First-principles data

- an isolated pair of neutral Lu and Os atoms, lowest electronic state found, relative to the separate atoms: scalar-relativistic CCSD(T) (remark: not checked against measurements; lacks spin-orbit coupling, which matters here) interaction energy (2 Å apart) -2.512 eV
- free pair of neutral potassium and indium atoms, zero of energy at infinitely separated atoms, lowest electronic state obtained: scalar-relativistic MP2 (remark: not checked against measurements) interaction energy (0.7 Å apart) 572.4 eV, interaction energy (0.8 Å apart) 347.2 eV, interaction energy (0.9 Å apart) 221.5 eV, interaction energy (1 Å apart) 147.3 eV, interaction energy (1.1 Å apart) 100.6 eV, interaction energy (1.2 Å apart) 69.57 eV
- free pair of neutral lutetium and platinum atoms, zero of energy at infinitely separated atoms, lowest electronic state obtained: scalar-relativistic LDA (remark: not checked against measurements) interaction energy (0.45 Å apart) 7324.8 eV, interaction energy (0.5 Å apart) 5148.6 eV, interaction energy (0.6 Å apart) 2601.5 eV, interaction energy (0.7 Å apart) 1406.6 eV, interaction energy (0.8 Å apart) 794.6 eV, interaction energy (0.9 Å apart) 460.5 eV
- an isolated pair of neutral Co and Re atoms, lowest electronic state found, relative to the separate atoms: scalar-relativistic r2SCAN (remark: not checked against measurements; r2SCAN's free Co atom has a configuration that isn't the lowest in CCSD(T); lacks spin-orbit coupling, which matters here) interaction energy (1.6 Å apart) 3.165 eV, interaction energy (1.8 Å apart) -0.415 eV, interaction energy (2 Å apart) -1.893 eV
- an isolated pair of neutral O and Mn atoms, lowest electronic state found, relative to the separate atoms: scalar-relativistic ωB97M-V (remark: not checked against measurements) interaction energy (0.4 Å apart) 833.2 eV, interaction energy (0.45 Å apart) 598.2 eV, interaction energy (0.5 Å apart) 424.6 eV, interaction energy (0.6 Å apart) 215.8 eV, interaction energy (0.7 Å apart) 114.3 eV, interaction energy (0.8 Å apart) 63.10 eV
- an isolated pair of neutral Cu and Ta atoms, lowest electronic state found, relative to the separate atoms: scalar-relativistic ωB97M-V (remark: not checked against measurements; lacks spin-orbit coupling, which matters here) interaction energy (1 Å apart) 144.0 eV, interaction energy (1.1 Å apart) 87.88 eV, interaction energy (1.2 Å apart) 53.98 eV, interaction energy (1.3 Å apart) 33.38 eV, interaction energy (1.4 Å apart) 20.79 eV, interaction energy (1.5 Å apart) 12.97 eV
- free pair of neutral antimony and lead atoms, zero of energy at infinitely separated atoms, lowest electronic state obtained: scalar-relativistic MP2 (remark: not checked against measurements; lacks spin-orbit coupling, which matters here) interaction energy (1.2 Å apart) 150.1 eV, interaction energy (1.3 Å apart) 96.99 eV, interaction energy (1.4 Å apart) 63.03 eV, interaction energy (1.5 Å apart) 40.97 eV, interaction energy (1.6 Å apart) 26.42 eV, interaction energy (1.8 Å apart) 10.13 eV
- free pair of neutral ruthenium and rhodium atoms, zero of energy at infinitely separated atoms, lowest electronic state obtained: scalar-relativistic LDA (remark: not checked against measurements) interaction energy (0.7 Å apart) 937.6 eV, interaction energy (0.8 Å apart) 538.1 eV, interaction energy (0.9 Å apart) 312.3 eV, interaction energy (1 Å apart) 184.2 eV, interaction energy (1.1 Å apart) 108.7 eV, interaction energy (1.2 Å apart) 63.17 eV
- free pair of neutral aluminum and rubidium atoms, zero of energy at infinitely separated atoms, lowest electronic state obtained: scalar-relativistic PBE0 (remark: not checked against measurements) interaction energy (0.2 Å apart) 9107.3 eV, interaction energy (0.25 Å apart) 5675.9 eV, interaction energy (0.3 Å apart) 3696.7 eV, interaction energy (0.35 Å apart) 2523.8 eV, interaction energy (0.4 Å apart) 1801.5 eV, interaction energy (0.45 Å apart) 1333.4 eV
- free pair of neutral gallium and osmium atoms, zero of energy at infinitely separated atoms, lowest electronic state obtained: scalar-relativistic PBE0 (remark: not checked against measurements) interaction energy (0.8 Å apart) 463.5 eV, interaction energy (0.9 Å apart) 279.6 eV
- an isolated pair of neutral S and Hg atoms, lowest electronic state found, relative to the separate atoms: scalar-relativistic LDA (remark: not checked against measurements) interaction energy (0.7 Å apart) 607.2 eV, interaction energy (0.8 Å apart) 365.6 eV, interaction energy (0.9 Å apart) 222.0 eV, interaction energy (1 Å apart) 137.3 eV, interaction energy (1.1 Å apart) 86.44 eV, interaction energy (1.2 Å apart) 54.89 eV
- free pair of neutral copper and iridium atoms, zero of energy at infinitely separated atoms, lowest electronic state obtained: scalar-relativistic ωB97M-V (remark: not checked against measurements; lacks spin-orbit coupling, which matters here) interaction energy (1.6 Å apart) 7.850 eV, interaction energy (1.8 Å apart) 1.507 eV, interaction energy (2 Å apart) -1.086 eV, interaction energy (2.2 Å apart) -1.963 eV
- an isolated pair of neutral Al and Ar atoms, lowest electronic state found, relative to the separate atoms: scalar-relativistic ωB97M-V (remark: not checked against measurements) interaction energy (2.6 Å apart) 0.312 eV, interaction energy (2.8 Å apart) 0.150 eV, interaction energy (3 Å apart) 0.060 eV, interaction energy (3.25 Å apart) 0.006 eV
- free pair of neutral chlorine and yttrium atoms, zero of energy at infinitely separated atoms, lowest electronic state obtained: scalar-relativistic PBE0 (remark: not checked against measurements) interaction energy (1.1 Å apart) 82.80 eV, interaction energy (1.2 Å apart) 55.61 eV, interaction energy (1.3 Å apart) 37.02 eV, interaction energy (1.4 Å apart) 23.43 eV, interaction energy (1.5 Å apart) 14.10 eV, interaction energy (1.6 Å apart) 7.597 eV
- free pair of neutral carbon and tungsten atoms, zero of energy at infinitely separated atoms, lowest electronic state obtained: scalar-relativistic r2SCAN (remark: not checked against measurements; lacks spin-orbit coupling, which matters here) interaction energy (1.4 Å apart) -1.504 eV, interaction energy (1.5 Å apart) -3.729 eV
- free pair of neutral calcium and technetium atoms, zero of energy at infinitely separated atoms, lowest electronic state obtained: scalar-relativistic CCSD(T) (remark: not checked against measurements) interaction energy (0.3 Å apart) 6028.8 eV, interaction energy (0.35 Å apart) 4127.8 eV, interaction energy (0.4 Å apart) 2859.0 eV, interaction energy (0.45 Å apart) 2051.5 eV, interaction energy (0.5 Å apart) 1513.4 eV, interaction energy (0.6 Å apart) 871.9 eV
- free pair of neutral nitrogen and antimony atoms, zero of energy at infinitely separated atoms, lowest electronic state obtained: scalar-relativistic CCSD(T) (remark: not checked against measurements) interaction energy (1 Å apart) 63.81 eV, interaction energy (1.1 Å apart) 38.61 eV, interaction energy (1.2 Å apart) 21.83 eV, interaction energy (1.3 Å apart) 11.00 eV, interaction energy (1.4 Å apart) 4.252 eV, interaction energy (1.5 Å apart) 0.228 eV
- free pair of neutral rhodium and tungsten atoms, zero of energy at infinitely separated atoms, lowest electronic state obtained: scalar-relativistic Hartree-Fock (remark: not checked against measurements) interaction energy (0.4 Å apart) 7538.2 eV, interaction energy (0.45 Å apart) 5225.8 eV, interaction energy (0.5 Å apart) 3679.6 eV, interaction energy (0.6 Å apart) 1969.7 eV, interaction energy (0.7 Å apart) 1124.5 eV, interaction energy (0.8 Å apart) 655.0 eV
- free pair of neutral vanadium and germanium atoms, zero of energy at infinitely separated atoms, lowest electronic state obtained: scalar-relativistic r2SCAN (remark: not checked against measurements; r2SCAN's free V atom has a configuration that isn't the lowest in CCSD(T)) interaction energy (0.9 Å apart) 158.3 eV, interaction energy (1 Å apart) 100.2 eV, interaction energy (1.1 Å apart) 62.92 eV, interaction energy (1.2 Å apart) 39.46 eV, interaction energy (1.3 Å apart) 24.77 eV, interaction energy (1.4 Å apart) 15.41 eV
- free pair of neutral zirconium and molybdenum atoms, zero of energy at infinitely separated atoms, lowest electronic state obtained: scalar-relativistic Hartree-Fock (remark: not checked against measurements) interaction energy (0.3 Å apart) 10180.0 eV, interaction energy (0.35 Å apart) 6878.1 eV, interaction energy (0.4 Å apart) 4907.1 eV, interaction energy (0.45 Å apart) 3455.2 eV, interaction energy (0.5 Å apart) 2474.6 eV, interaction energy (0.6 Å apart) 1381.0 eV
- an isolated pair of neutral C and Te atoms, lowest electronic state found, relative to the separate atoms: scalar-relativistic LDA (remark: not checked against measurements) interaction energy (1 Å apart) 57.36 eV, interaction energy (1.1 Å apart) 34.52 eV, interaction energy (1.2 Å apart) 19.06 eV, interaction energy (1.3 Å apart) 8.826 eV, interaction energy (1.4 Å apart) 2.252 eV, interaction energy (1.5 Å apart) -1.829 eV
- free pair of neutral molybdenum and silver atoms, zero of energy at infinitely separated atoms, lowest electronic state obtained: scalar-relativistic Hartree-Fock (remark: not checked against measurements) interaction energy (0.7 Å apart) 966.7 eV, interaction energy (0.8 Å apart) 565.0 eV, interaction energy (0.9 Å apart) 337.7 eV, interaction energy (1 Å apart) 209.1 eV, interaction energy (1.1 Å apart) 133.6 eV, interaction energy (1.2 Å apart) 87.83 eV
- free pair of neutral selenium and rubidium atoms, zero of energy at infinitely separated atoms, lowest electronic state obtained: scalar-relativistic ωB97M-V (remark: not checked against measurements) interaction energy (0.7 Å apart) 631.4 eV, interaction energy (0.8 Å apart) 384.6 eV, interaction energy (0.9 Å apart) 248.3 eV, interaction energy (1 Å apart) 165.7 eV, interaction energy (1.1 Å apart) 111.8 eV, interaction energy (1.2 Å apart) 75.38 eV
- an isolated pair of neutral Ru and La atoms, lowest electronic state found, relative to the separate atoms: scalar-relativistic ωB97M-V (remark: not checked against measurements) interaction energy (0.35 Å apart) 9111.0 eV, interaction energy (0.4 Å apart) 6301.4 eV, interaction energy (0.45 Å apart) 4541.8 eV, interaction energy (0.5 Å apart) 3353.0 eV, interaction energy (0.6 Å apart) 1882.0 eV, interaction energy (0.7 Å apart) 1082.6 eV